free-standing (112) slab of tetragonal (P42/nmc) HfO2 with 8 cation layers, hkl for a 3.6 × 3.6 × 5.2 Å cell, surface substitution of 1 × (2 N for 3 O) per 36 Å² cell per side
functional: HSE06 on r2SCAN+rVV10 geometries
remark: not checked against measurements; the film left that phase as it relaxed, and what it became depends on the search; the k-mesh can miss a band edge
surface ionization potential on the side where the vacuum level lies higher: 6.06 eV
ionisation potential referenced to the lower of the two faces' vacuum levels: 6.03 eV
electron affinity (EA) at the higher-vacuum-level face: 1.24 eV
electron affinity Eea of the termination with the lower vacuum energy: 1.21 eV
calculated band gap Eg (counting any surface states): 4.82 eV

M-phase (P21/c) ZrO2 (001) film with 6 layers of metal ions and vacuum on both sides, both in-plane lattice parameters strained by -1.5%, bare faces
functional: one-shot HSE06 on r2SCAN+rVV10 orbitals and geometries
remark: this method missed its lab check; the k-mesh can miss a band edge
E_vac − E_VBM(bulk) averaged over both surfaces: 8.50 eV

M-phase (P21/c) Hf0.5Zr0.5O2 (001) film with 6 layers of metal ions and vacuum on both sides, Hf and Zr on alternating planes, each surface covered with 3 H2O per 27 Å² cell
functional: one-shot HSE06 on r2SCAN+rVV10 orbitals and geometries
remark: not checked against measurements; some molecules are loosely bound and turn easily; sensitive to the arrangement of H; the k-mesh can miss a band edge
surface ionization potential on the side where the vacuum level lies higher: 6.71 eV
ionisation potential referenced to the lower of the two faces' vacuum levels: 6.47 eV
electron affinity (EA) at the higher-vacuum-level face: 1.13 eV
electron affinity Eea of the termination with the lower vacuum energy: 0.89 eV
calculated band gap Eg (counting any surface states): 5.58 eV